Relaxed structures from a DFT study of interstitial Ti in Ge4SeS3 (P-1)

They can include metastable forms and reference structures, such as a clean host or a free molecule. Learned potentials proposed many of the starting structures, and made any amorphous part.

A periodic cell (Ge32S24Se8Ti, charge +4), relaxed in r2SCAN+rVV10 with forces of up to 0.18 eV/Å left:
65
Lattice="2.3529 -11.3034 -0.0003 -11.5463 -0.0593 -0.0006 -3.515 2.8268 -10.6645" pbc="T T T"
Ge -1.462 -7.616 -10.227
Ge -10.146 -4.1 -10.248
Ge -6.776 -7.412 -9.413
Ge -7.865 -1.747 -9.354
Ge -2.312 -1.705 -9.362
Ge -4.567 -4.563 -9.303
Ge -11.441 0.906 -9.348
Ge -5.629 0.912 -9.299
S -3.484 -7.967 -9.189
S -12.798 -5.016 -9.175
S -10.287 -2.066 -9.217
S -6.939 -5.005 -9.075
S -13.844 0.642 -9.086
S -9.113 -7.978 -9.036
Ti -10.853 -6.428 -9.044
S -4.66 -2.157 -9.012
S -7.999 0.617 -9.038
Se -0.511 -7.638 -7.056
S -9.867 -5.186 -7.129
S -4.052 -5.005 -6.986
S -10.87 0.543 -6.99
Se -6.289 -7.846 -6.934
Se -7.529 -2.21 -6.871
Se -1.741 -2.066 -6.927
S -5.103 0.672 -6.942
Ge -3.767 -7.404 -6.739
Ge -7.473 -4.768 -6.736
Ge -1.694 -4.581 -6.726
Ge -10.75 -1.877 -6.745
Ge -8.499 0.936 -6.682
Ge -2.715 1.097 -6.725
Ge -4.999 -1.751 -6.623
Ge -9.938 -7.192 -5.826
Ge -8.774 -1.199 -4.058
Ge -4.055 -9.57 -4.044
Ge -5.334 -3.835 -3.991
Ge -3.115 -1.057 -3.979
Ge -1.942 -6.739 -3.921
Ge -11.091 -3.865 -3.913
Ge -9.817 -9.559 -3.811
Ge -7.629 -6.838 -3.812
Se -5.15 -6.413 -3.703
S -2.954 -3.468 -3.69
Se -6.298 -0.771 -3.711
Se -12.105 -0.749 -3.713
S -1.711 -9.129 -3.624
S -8.696 -3.595 -3.627
Se -10.99 -6.372 -3.506
S -7.466 -9.207 -3.413
S -4.531 -9.218 -1.569
S -5.754 -3.546 -1.61
S -9.197 -0.762 -1.578
S -3.453 -0.682 -1.597
S -2.374 -6.273 -1.516
S -0.065 -3.447 -1.506
S 1.136 -9.193 -1.416
S -8.038 -6.31 -1.4
Ge -4.625 -6.843 -1.331
Ge -8.143 -3.787 -1.264
Ge -2.541 -3.788 -1.308
Ge -11.53 -1.177 -1.34
Ge -6.797 -9.741 -1.181
Ge -1.336 -9.607 -1.248
Ge -5.798 -1.144 -1.199
Ge 1.207 -6.804 -0.651

A periodic cell (Ge32S24Se8Ti, charge +2), relaxed in r2SCAN+rVV10:
65
Lattice="2.3529 -11.3034 -0.0003 -11.5463 -0.0593 -0.0006 -3.515 2.8268 -10.6645" pbc="T T T"
Ge -11.57 1.195 -10.611
Ge -1.212 -7.356 -9.691
Ge -6.696 -7.43 -9.409
Ge -8.063 -1.801 -9.434
Ge -2.322 -1.748 -9.367
Ge -10.289 -4.678 -9.318
Ge -4.521 -4.6 -9.331
Ge -5.782 1.021 -9.33
S -9.079 -7.664 -9.227
S -3.502 -7.836 -9.089
S -12.71 -5.05 -9.118
S -6.873 -5.039 -9.069
S -10.423 -2.224 -9.109
S -8.204 0.624 -9.102
S -4.666 -2.212 -9.045
S -2.71 0.539 -8.788
Ti -12.417 1.826 -8.265
Se -0.429 -7.931 -7.098
S -4.009 -5.006 -6.982
Se -6.326 -7.84 -6.906
S -9.794 -4.952 -6.891
Se -7.56 -2.212 -6.915
Se -1.759 -2.201 -6.906
S -10.998 0.618 -6.92
S -5.498 0.673 -6.891
Ge -3.826 -7.405 -6.69
Ge -7.375 -4.717 -6.687
Ge -1.63 -4.717 -6.712
Ge -10.837 -1.847 -6.749
Ge -5.105 -1.764 -6.673
Ge -8.562 0.97 -6.725
Ge -3.207 0.938 -6.318
Ge -9.795 -7.165 -5.961
Ge -4.134 -9.572 -3.95
Ge -5.228 -3.873 -3.999
Ge -8.724 -1.188 -4.042
Ge -9.819 -9.567 -3.897
Ge -7.601 -6.79 -3.883
Ge -1.952 -6.78 -3.94
Ge -11.036 -3.84 -3.939
Ge -2.996 -1.124 -3.924
Se -12.008 -0.772 -3.781
S -1.746 -9.182 -3.655
Se -10.952 -6.399 -3.699
Se -5.11 -6.402 -3.739
S -2.859 -3.542 -3.683
S -7.469 -9.188 -3.622
S -8.632 -3.562 -3.635
Se -6.273 -0.778 -3.615
S -4.571 -9.193 -1.589
S -2.245 -6.348 -1.581
S -5.691 -3.588 -1.583
S -0.005 -3.492 -1.572
S -3.193 -0.719 -1.568
S -9.342 -0.635 -1.629
S 1.229 -9.155 -1.513
S -7.96 -6.417 -1.518
Ge -1.174 -9.655 -1.274
Ge -6.948 -9.471 -1.259
Ge -8.038 -3.944 -1.331
Ge -2.399 -3.926 -1.31
Ge -0.26 -1.092 -1.286
Ge -4.613 -6.779 -1.224
Ge -10.303 -6.814 -1.088
Ge -5.739 -1.208 -1.12

A periodic cell (Ge32S24Se8Ti, charge +2, atomic moments summing to 1.4 μB), relaxed in r2SCAN+rVV10 with forces of up to 0.12 eV/Å left:
65
Lattice="2.3529 -11.3034 -0.0003 -11.5463 -0.0593 -0.0006 -3.515 2.8268 -10.6645" pbc="T T T"
Ge -11.47 1.394 -10.444
Ge -1.197 -7.324 -9.589
Ge -6.653 -7.402 -9.433
Ge -10.297 -4.671 -9.377
Ge -8.055 -1.804 -9.425
Ge -2.275 -1.67 -9.365
S -9.061 -7.776 -9.34
Ge -4.484 -4.561 -9.341
Ge -5.762 1.052 -9.337
S -3.509 -7.803 -9.074
S -12.703 -5.007 -9.082
S -6.847 -5.024 -9.081
S -10.419 -2.242 -9.088
S -4.637 -2.161 -9.067
S -8.182 0.618 -9.086
S -2.638 0.664 -8.833
Ti -12.397 1.896 -7.928
Se -0.548 -7.816 -7.005
S -9.74 -5.05 -6.965
S -4.007 -4.966 -6.986
Se -6.354 -7.823 -6.934
Se -7.546 -2.198 -6.921
Se -1.748 -2.112 -6.894
S -5.463 0.676 -6.911
S -10.89 0.528 -6.828
Ge -3.855 -7.365 -6.682
Ge -7.346 -4.712 -6.704
Ge -1.63 -4.64 -6.692
Ge -10.804 -1.888 -6.713
Ge -5.073 -1.754 -6.704
Ge -8.497 0.973 -6.708
Ge -3.195 1.039 -6.323
Ge -9.72 -7.262 -6.133
Ge -8.779 -1.233 -4.076
Ge -4.184 -9.534 -3.967
Ge -11.058 -3.897 -3.975
Ge -5.241 -3.894 -4.032
Ge -3.048 -1.128 -3.956
Ge -9.903 -9.568 -3.896
Ge -7.649 -6.784 -3.949
Ge -1.957 -6.733 -3.947
Se -5.13 -6.416 -3.757
S -7.538 -9.185 -3.652
S -1.798 -9.149 -3.669
Se -10.965 -6.429 -3.705
S -8.656 -3.598 -3.69
S -2.878 -3.526 -3.679
Se -12.097 -0.779 -3.698
Se -6.331 -0.77 -3.694
S -4.619 -9.177 -1.614
S -8.026 -6.41 -1.572
S -2.283 -6.339 -1.58
S -5.722 -3.59 -1.631
S 0.009 -3.507 -1.596
S -9.315 -0.661 -1.615
S -3.404 -0.682 -1.558
S 1.165 -9.155 -1.522
Ge -1.244 -9.563 -1.281
Ge -7.009 -9.479 -1.31
Ge -8.124 -3.98 -1.347
Ge -2.388 -3.927 -1.305
Ge -5.75 -1.224 -1.291
Ge -10.395 -6.793 -1.156
Ge -4.66 -6.762 -1.24
Ge -0.16 -1.125 -1.224

A periodic cell (Ge32S24Se8Ti), relaxed in r2SCAN+rVV10 with forces of up to 0.14 eV/Å left:
65
Lattice="2.3529 -11.3034 -0.0003 -11.5463 -0.0593 -0.0006 -3.515 2.8268 -10.6645" pbc="T T T"
Ge -10.319 -5.847 -9.659
Ge -2.321 -1.663 -9.467
Ge -12.54 -7.169 -9.441
Ge -6.95 -1.664 -9.442
Ge -6.033 0.798 -9.376
Ge -11.563 0.993 -9.383
Ge -6.439 -7.75 -9.3
Ge -4.114 -5.006 -9.262
S -10.438 -2.189 -9.187
S -3.743 -7.642 -9.104
S -1.545 -4.803 -9.141
Ti -8.712 -3.73 -9.12
S -13.983 0.696 -9.137
S -8.396 0.977 -9.1
S -9.063 -7.868 -9.022
S -6.786 -5.117 -9.006
S -4.622 -2.393 -8.996
Se -0.619 -7.658 -6.974
S -9.597 -4.981 -7.04
Se -7.566 -2.236 -6.985
Se -1.841 -2.035 -6.973
S -5.285 0.596 -7.043
S -11.098 0.66 -7.022
Ge -10.849 -1.762 -6.874
Ge -3.819 -7.471 -6.755
S -4.008 -5.032 -6.825
Ge -1.633 -4.57 -6.767
Ge -8.702 0.97 -6.752
Ge -2.912 1.097 -6.787
Se -6.405 -7.771 -6.739
Ge -9.594 -7.427 -6.696
Ge -7.215 -4.81 -6.664
Ge -5.012 -1.793 -6.667
Ge -4.041 -9.515 -4.133
Ge -1.906 -6.754 -4.063
Ge -9.936 -9.496 -4.004
Ge -11.11 -3.804 -3.977
Ge -8.892 -1.096 -3.962
Ge -3.117 -1.042 -3.999
Ge -7.693 -6.7 -3.872
Ge -5.392 -3.826 -3.899
Se -10.973 -6.326 -3.769
Se -12.153 -0.702 -3.763
Se -6.368 -0.736 -3.772
S -1.679 -9.154 -3.744
S -7.526 -9.128 -3.654
S -2.986 -3.472 -3.732
S -8.743 -3.476 -3.593
Se -5.208 -6.332 -3.483
S -4.467 -9.206 -1.705
S 1.174 -9.092 -1.646
S -2.281 -6.34 -1.647
S -0.086 -3.422 -1.592
S -9.276 -0.629 -1.57
S -3.483 -0.647 -1.627
Ge -6.807 -9.583 -1.468
S -8.128 -6.336 -1.543
S -5.787 -3.482 -1.545
Ge -1.214 -9.518 -1.35
Ge -2.44 -3.899 -1.447
Ge -10.502 -6.731 -1.259
Ge -5.861 -1.059 -1.262
Ge -8.175 -3.913 -1.228
Ge -0.193 -0.964 -1.211
Ge -4.532 -6.876 -1.121

A periodic cell (Ge32S24Se8Ti, atomic moments summing to 1.4 μB), relaxed in r2SCAN+rVV10 with forces of up to 0.15 eV/Å left:
65
Lattice="2.3529 -11.3034 -0.0003 -11.5463 -0.0593 -0.0006 -3.515 2.8268 -10.6645" pbc="T T T"
Ge -10.403 -5.383 -9.552
Ge -6.978 -1.491 -9.482
Ge -1.241 -7.411 -9.428
Ge -13.671 -1.867 -9.389
Ge -5.886 0.825 -9.385
Ge -6.694 -7.728 -9.349
Ge -4.341 -4.762 -9.284
Ge -11.375 0.85 -9.322
Ti -8.643 -3.475 -9.153
S -10.626 -2.052 -9.153
S -9.116 -7.955 -9.121
S -3.565 -7.691 -9.088
S -12.741 -5.052 -9.115
S -6.79 -5.069 -9.054
S -13.823 0.545 -9.118
S -8.301 0.972 -9.111
S -4.577 -2.335 -9.035
S -9.626 -4.972 -7.136
S -5.181 0.572 -7.05
Se -0.55 -7.783 -6.973
Se -7.575 -2.195 -6.996
S -3.941 -5.013 -6.903
Se -1.821 -2.118 -6.877
S -11.013 0.679 -6.946
Se -6.349 -7.735 -6.805
Ge -9.546 -7.497 -6.809
Ge -10.804 -1.772 -6.838
Ge -8.609 0.996 -6.754
Ge -2.798 0.981 -6.782
Ge -3.788 -7.441 -6.748
Ge -7.244 -4.756 -6.686
Ge -1.561 -4.632 -6.71
Ge -4.983 -1.805 -6.694
Ge -1.906 -6.78 -4.059
Ge -9.963 -9.516 -4.002
Ge -4.143 -9.478 -4.017
Ge -11.133 -3.845 -3.987
Ge -8.933 -1.061 -3.953
Ge -3.123 -1.05 -3.983
Ge -7.73 -6.719 -3.915
Ge -5.402 -3.81 -3.924
Se -10.971 -6.373 -3.764
S -1.765 -9.158 -3.687
S -7.578 -9.135 -3.697
S -3.003 -3.482 -3.715
Se -12.166 -0.73 -3.74
Se -6.41 -0.694 -3.747
S -8.767 -3.465 -3.64
Se -5.229 -6.318 -3.545
S -2.311 -6.331 -1.655
S -4.617 -9.153 -1.601
S 1.153 -9.13 -1.62
S -8.134 -6.317 -1.578
S -5.815 -3.47 -1.576
S -0.073 -3.483 -1.599
S -3.509 -0.65 -1.614
S -9.316 -0.642 -1.573
Ge -7.026 -9.552 -1.391
Ge -2.431 -3.914 -1.443
Ge -1.239 -9.531 -1.305
Ge 1.048 -6.708 -1.25
Ge -8.207 -3.888 -1.286
Ge -5.882 -1.055 -1.257
Ge -4.588 -6.809 -1.173
Ge -0.173 -1.037 -1.209

A periodic cell (Ge32S24Se8Ti, charge -2), relaxed in r2SCAN+rVV10:
65
Lattice="2.3529 -11.3034 -0.0003 -11.5463 -0.0593 -0.0006 -3.515 2.8268 -10.6645" pbc="T T T"
Ge -10.372 -5.596 -9.459
Ge -7.09 -1.543 -9.457
Ge -12.499 -7.217 -9.418
Ge -13.629 -1.914 -9.375
Ge -5.883 0.787 -9.376
Ge -6.609 -7.711 -9.31
Ge -4.196 -4.847 -9.26
Ge -11.315 0.801 -9.3
S -9.051 -7.936 -9.102
S -3.603 -7.688 -9.121
S -13.034 -4.882 -9.112
Ti -8.736 -3.573 -9.102
S -4.524 -2.382 -9.081
S -10.632 -2.047 -9.139
S -13.776 0.544 -9.137
S -8.3 0.935 -9.121
S -6.829 -5.084 -9.004
S -9.761 -4.946 -7.124
S -5.159 0.52 -7.065
Se -0.531 -7.763 -6.978
Se -7.614 -2.182 -7.031
S -4.04 -5.038 -6.851
Se -1.852 -2.093 -6.856
S -10.996 0.653 -6.934
Se -6.353 -7.776 -6.773
Ge -9.517 -7.497 -6.802
Ge -3.79 -7.481 -6.818
Ge -10.754 -1.861 -6.846
Ge -4.914 -1.894 -6.773
Ge -8.594 0.96 -6.758
Ge -2.784 0.986 -6.827
Ge -7.297 -4.748 -6.716
Ge -1.647 -4.631 -6.734
Ge -9.947 -9.488 -4.022
Ge -4.086 -9.482 -4.045
Ge -1.922 -6.776 -4.041
Ge -11.175 -3.806 -3.991
Ge -8.931 -1.033 -3.965
Ge -3.141 -1.034 -4.006
Ge -7.716 -6.699 -3.927
Ge -5.417 -3.818 -3.945
Se -10.993 -6.334 -3.756
Se -12.173 -0.701 -3.76
Se -6.396 -0.701 -3.752
S -1.717 -9.16 -3.683
S -7.551 -9.123 -3.71
S -3.023 -3.468 -3.742
S -8.804 -3.433 -3.673
Se -5.239 -6.316 -3.523
S -4.564 -9.169 -1.634
S 1.182 -9.107 -1.628
S -8.155 -6.276 -1.575
S -2.331 -6.322 -1.632
S -5.836 -3.468 -1.583
S -0.105 -3.437 -1.603
S -3.489 -0.666 -1.614
S -9.315 -0.61 -1.581
Ge -6.97 -9.511 -1.409
Ge -2.475 -3.892 -1.426
Ge -1.206 -9.542 -1.262
Ge -8.235 -3.859 -1.303
Ge 1.039 -6.684 -1.249
Ge -5.873 -1.049 -1.243
Ge -0.186 -0.974 -1.203
Ge -4.615 -6.83 -1.1

A periodic cell (Ge32S24Se8Ti, charge -2, atomic moments summing to 1.4 μB), relaxed in r2SCAN+rVV10:
65
Lattice="2.3529 -11.3034 -0.0003 -11.5463 -0.0593 -0.0006 -3.515 2.8268 -10.6645" pbc="T T T"
Ge -12.618 -7.29 -9.595
Ge -10.344 -4.563 -9.478
Ge -8.092 -1.788 -9.485
Ge -5.754 1.057 -9.461
Ge -6.807 -7.473 -9.401
Ge -2.299 -1.596 -9.386
Ge -11.492 1.074 -9.394
S -12.713 -4.9 -9.275
S -3.463 -7.791 -9.177
Ge -4.412 -4.597 -9.211
S -8.148 0.61 -9.165
S -9.187 -7.823 -9.076
S -6.824 -5.06 -9.082
S -10.469 -2.154 -9.115
S -13.944 0.783 -9.083
S -4.644 -2.187 -9.046
S -9.768 -4.99 -7.078
Se -0.628 -7.431 -7.046
Se -7.6 -2.203 -6.974
S -10.944 0.691 -7.046
S -5.562 0.708 -7.036
Se -6.252 -7.908 -6.905
Se -1.917 -1.723 -6.881
Ge -3.817 -7.421 -6.838
S -3.976 -5.101 -6.83
Ge -9.685 -7.358 -6.683
Ge -7.423 -4.701 -6.726
Ge -10.909 -1.674 -6.727
Ge -5.13 -1.632 -6.661
Ge -2.307 0.827 -6.675
Ge -8.414 0.873 -6.661
Ge -1.828 -4.549 -5.587
Ti -2.037 -9.005 -5.547
Ge -4.417 -9.593 -4.278
Ge -1.807 -6.724 -4.227
Ge -10.042 -9.503 -3.951
Ge -7.753 -6.8 -3.987
Ge -5.363 -3.889 -4.032
Ge -8.878 -1.116 -3.985
Ge -11.061 -4.01 -3.901
Ge -3.267 -0.845 -3.921
Se -5.212 -6.401 -3.801
Se -6.382 -0.755 -3.771
Se -12.215 -0.733 -3.814
S -7.579 -9.161 -3.677
Se -10.891 -6.47 -3.701
S -8.73 -3.538 -3.683
S -2.984 -3.528 -3.695
S -1.192 -9.758 -3.546
S -2.267 -6.44 -1.855
S -4.551 -9.218 -1.841
S -8.003 -6.339 -1.594
S -5.791 -3.557 -1.647
S -0.049 -3.509 -1.573
S -9.29 -0.69 -1.618
S 1.28 -9.228 -1.477
Ge -6.952 -9.558 -1.382
Ge -4.608 -6.85 -1.374
Ge -2.4 -4.071 -1.382
S -3.453 -0.839 -1.422
Ge -8.178 -3.936 -1.321
Ge -0.154 -1.046 -1.325
Ge -5.845 -1.149 -1.212
Ge -1.126 -9.666 -1.15
Ge -10.275 -6.919 -0.891

A periodic cell (Ge32S24Se8Ti, charge -1, atomic moments summing to 0.8 μB), relaxed in r2SCAN+rVV10 with forces of up to 0.14 eV/Å left:
65
Lattice="2.3529 -11.3034 -0.0003 -11.5463 -0.0593 -0.0006 -3.515 2.8268 -10.6645" pbc="T T T"
Ge -10.376 -5.721 -9.516
Ge -12.552 -7.233 -9.422
Ge -13.704 -1.845 -9.394
Ge -6.987 -1.554 -9.446
Ge -5.912 0.842 -9.377
Ge -6.562 -7.688 -9.319
Ge -4.17 -4.912 -9.255
Ge -11.399 0.876 -9.322
S -10.58 -2.077 -9.169
S -9.043 -7.905 -9.079
S -3.639 -7.688 -9.099
S -1.516 -4.834 -9.121
Ti -8.752 -3.628 -9.123
S -13.836 0.593 -9.13
S -8.314 0.935 -9.124
S -6.793 -5.092 -9.006
S -4.563 -2.398 -9.049
S -9.705 -5.009 -7.11
S -5.187 0.547 -7.06
Se -0.563 -7.739 -6.971
Se -7.563 -2.186 -6.999
S -11.02 0.677 -6.957
Se -1.828 -2.081 -6.883
Ge -10.79 -1.787 -6.872
Se -6.37 -7.769 -6.775
Ge -9.547 -7.493 -6.756
Ge -3.802 -7.484 -6.78
S -4.023 -5.041 -6.837
Ge -8.612 0.975 -6.77
Ge -2.82 1.022 -6.803
Ge -7.271 -4.761 -6.708
Ge -1.64 -4.623 -6.741
Ge -4.95 -1.855 -6.73
Ge -4.084 -9.488 -4.064
Ge -9.952 -9.495 -4.005
Ge -1.931 -6.761 -4.037
Ge -11.149 -3.807 -3.984
Ge -8.909 -1.058 -3.967
Ge -3.121 -1.04 -3.992
Ge -7.722 -6.699 -3.915
Ge -5.409 -3.823 -3.936
Se -10.995 -6.334 -3.762
Se -6.384 -0.707 -3.76
S -1.718 -9.15 -3.701
S -7.556 -9.125 -3.698
S -3.006 -3.474 -3.733
Se -12.16 -0.704 -3.745
S -8.776 -3.456 -3.649
Se -5.24 -6.322 -3.54
S -4.551 -9.167 -1.656
S 1.17 -9.101 -1.63
S -8.149 -6.296 -1.569
S -2.337 -6.325 -1.63
S -5.821 -3.475 -1.576
S -0.088 -3.447 -1.598
S -3.489 -0.657 -1.617
S -9.291 -0.623 -1.588
Ge -6.93 -9.537 -1.437
Ge -2.457 -3.896 -1.44
Ge -1.218 -9.528 -1.302
Ge 1.038 -6.676 -1.263
Ge -8.215 -3.877 -1.283
Ge -5.869 -1.056 -1.257
Ge -0.164 -0.991 -1.2
Ge -4.63 -6.824 -1.115

A periodic cell (Ge32S24Se8Ti, charge -1, atomic moments summing to 1.9 μB), relaxed in r2SCAN+rVV10 with forces of up to 0.12 eV/Å left:
65
Lattice="2.3529 -11.3034 -0.0003 -11.5463 -0.0593 -0.0006 -3.515 2.8268 -10.6645" pbc="T T T"
Ge -12.618 -7.295 -9.59
Ge -10.349 -4.587 -9.488
Ge -8.096 -1.798 -9.466
Ge -6.813 -7.442 -9.415
Ge -2.324 -1.624 -9.4
Ge -11.475 1.071 -9.431
Ge -5.721 1.055 -9.411
S -12.717 -4.91 -9.288
S -3.467 -7.792 -9.177
Ge -4.432 -4.594 -9.218
S -9.182 -7.833 -9.086
S -6.842 -5.033 -9.084
S -10.478 -2.178 -9.133
S -8.139 0.619 -9.145
S -13.931 0.772 -9.106
S -4.674 -2.183 -9.05
Se -0.628 -7.392 -7.053
S -9.777 -4.994 -7.084
S -10.913 0.641 -7.092
Se -7.622 -2.187 -6.959
S -5.497 0.698 -7.026
Se -6.276 -7.887 -6.929
Ge -3.84 -7.394 -6.854
Se -1.949 -1.732 -6.89
S -3.988 -5.081 -6.84
Ge -10.928 -1.732 -6.754
Ge -9.685 -7.354 -6.694
Ge -7.44 -4.691 -6.725
Ge -5.135 -1.662 -6.664
Ge -2.317 0.818 -6.729
Ge -8.452 0.884 -6.745
Ti -2.029 -8.946 -5.558
Ge -1.835 -4.526 -5.574
Ge -1.833 -6.682 -4.192
Ge -4.337 -9.568 -4.133
Ge -7.719 -6.82 -3.989
Ge -5.373 -3.879 -4.024
Ge -8.93 -1.153 -3.983
Ge -9.965 -9.514 -3.933
Ge -11.075 -4.027 -3.888
Ge -3.243 -0.869 -3.915
Se -5.201 -6.388 -3.782
Se -12.204 -0.752 -3.809
Se -6.427 -0.745 -3.769
S -7.498 -9.19 -3.67
Se -10.914 -6.484 -3.711
S -8.741 -3.552 -3.677
S -2.991 -3.513 -3.678
S -1.186 -9.744 -3.577
S -4.507 -9.208 -1.758
S -2.269 -6.415 -1.832
S -7.996 -6.349 -1.603
S -5.804 -3.536 -1.644
S -0.054 -3.509 -1.561
S -9.3 -0.713 -1.613
S 1.305 -9.242 -1.5
S -3.475 -0.827 -1.452
Ge -6.937 -9.587 -1.355
Ge -2.402 -4.046 -1.355
Ge -4.604 -6.813 -1.344
Ge -8.184 -3.947 -1.316
Ge -0.165 -1.053 -1.317
Ge -1.112 -9.66 -1.184
Ge -5.877 -1.131 -1.237
Ge -10.26 -6.926 -0.906

A periodic cell (Ge32S24Se8Ti, charge +1, atomic moments summing to 0.7 μB), relaxed in r2SCAN+rVV10 with forces of up to 0.10 eV/Å left:
65
Lattice="2.3529 -11.3034 -0.0003 -11.5463 -0.0593 -0.0006 -3.515 2.8268 -10.6645" pbc="T T T"
Ge -11.575 1.264 -10.603
Ge -1.165 -7.374 -9.586
S -9.078 -7.65 -9.361
Ge -6.685 -7.417 -9.433
Ge -8.071 -1.8 -9.429
Ge -2.305 -1.72 -9.364
Ge -10.263 -4.699 -9.342
Ge -4.474 -4.607 -9.327
Ge -5.796 1.006 -9.32
S -3.477 -7.845 -9.066
S -12.662 -5.068 -9.056
S -6.835 -5.037 -9.07
S -10.419 -2.245 -9.092
S -8.218 0.625 -9.085
S -4.646 -2.221 -9.035
S -2.712 0.569 -8.788
Ti -12.427 1.922 -8.224
Se -0.476 -7.916 -7.008
S -3.968 -5.013 -6.968
Se -6.35 -7.828 -6.913
S -9.717 -5.092 -6.947
Se -7.573 -2.222 -6.912
Se -1.756 -2.194 -6.895
S -11.002 0.616 -6.938
S -5.515 0.652 -6.894
Ge -3.834 -7.408 -6.665
Ge -7.339 -4.727 -6.692
Ge -1.584 -4.709 -6.664
Ge -10.835 -1.82 -6.741
Ge -5.117 -1.774 -6.666
Ge -8.587 0.973 -6.701
Ge -3.2 0.9 -6.385
Ge -9.61 -7.379 -6.234
Ge -5.232 -3.869 -3.98
Ge -8.762 -1.166 -4.024
Ge -4.117 -9.566 -3.949
Ge -9.857 -9.544 -3.918
Ge -1.921 -6.792 -3.899
Ge -7.653 -6.74 -3.909
Ge -11.06 -3.881 -3.927
Ge -2.989 -1.13 -3.906
Se -12.003 -0.766 -3.79
Se -10.946 -6.417 -3.671
Se -5.131 -6.392 -3.732
S -2.861 -3.555 -3.666
S -1.736 -9.2 -3.619
S -7.501 -9.145 -3.642
S -8.66 -3.546 -3.641
Se -6.3 -0.77 -3.603
S -4.589 -9.175 -1.606
S -5.706 -3.588 -1.571
S -0.025 -3.461 -1.564
S -3.111 -0.753 -1.551
S -9.361 -0.62 -1.646
S 1.226 -9.122 -1.528
S -8.029 -6.387 -1.524
S -2.264 -6.357 -1.55
Ge -1.137 -9.697 -1.257
Ge -6.972 -9.458 -1.286
Ge -8.059 -3.93 -1.334
Ge -2.403 -3.932 -1.295
Ge -0.304 -1.055 -1.283
Ge -10.4 -6.767 -1.157
Ge -4.641 -6.768 -1.231
Ge -5.763 -1.198 -1.108

A periodic cell (Ge32S24Se8Ti, charge +1, atomic moments summing to 2 μB), relaxed in r2SCAN+rVV10 with forces of up to 0.12 eV/Å left:
65
Lattice="2.3529 -11.3034 -0.0003 -11.5463 -0.0593 -0.0006 -3.515 2.8268 -10.6645" pbc="T T T"
Ge -10.28 -4.141 -10.149
Ge -1.441 -7.421 -10.016
Ge -6.829 -7.409 -9.38
Ge -7.923 -1.74 -9.363
Ge -2.285 -1.745 -9.394
Ge -11.482 0.942 -9.353
Ge -4.581 -4.622 -9.276
Ge -5.656 1.015 -9.297
S -10.344 -2.065 -9.157
S -12.957 -4.978 -9.119
S -13.862 0.634 -9.059
S -3.512 -7.885 -9.05
S -6.995 -5.014 -9.038
S -4.65 -2.185 -9.03
S -8.029 0.642 -9.033
S -9.159 -7.971 -8.895
Ti -10.885 -6.284 -8.832
S -10.903 0.527 -6.994
Se -6.355 -7.81 -6.883
Se -0.551 -7.663 -6.9
S -9.797 -5.159 -6.905
S -4.122 -4.997 -6.91
Se -7.541 -2.165 -6.873
Se -1.77 -2.102 -6.915
S -5.132 0.66 -6.949
Ge -7.423 -4.713 -6.678
Ge -1.725 -4.651 -6.704
Ge -10.797 -1.871 -6.693
Ge -5.007 -1.755 -6.652
Ge -8.546 0.959 -6.668
Ge -2.751 1.086 -6.705
Ge -3.844 -7.387 -6.624
Ge -9.682 -7.448 -6.258
Ge -4.113 -9.515 -3.966
Ge -7.659 -6.82 -3.984
Ge -9.903 -9.569 -3.949
Ge -1.899 -6.735 -3.922
Ge -11.097 -3.923 -3.923
Ge -5.337 -3.852 -3.948
Ge -8.851 -1.138 -3.941
Ge -3.106 -1.082 -3.943
Se -12.112 -0.776 -3.757
S -7.536 -9.189 -3.668
Se -5.174 -6.403 -3.69
Se -6.348 -0.732 -3.699
S -1.751 -9.137 -3.629
Se -10.92 -6.439 -3.596
S -8.715 -3.542 -3.612
S -2.965 -3.482 -3.633
S -4.598 -9.182 -1.553
S -5.8 -3.516 -1.575
S -3.463 -0.668 -1.564
S 1.152 -9.143 -1.5
S -8.099 -6.325 -1.478
S -2.298 -6.314 -1.525
S -0.04 -3.514 -1.547
S -9.264 -0.719 -1.545
Ge -6.975 -9.623 -1.317
Ge -1.286 -9.567 -1.262
Ge -4.645 -6.792 -1.253
Ge -2.443 -3.877 -1.266
Ge -8.191 -3.829 -1.263
Ge -11.658 -1.147 -1.274
Ge -5.832 -1.105 -1.201
Ge 1.041 -6.694 -1.052
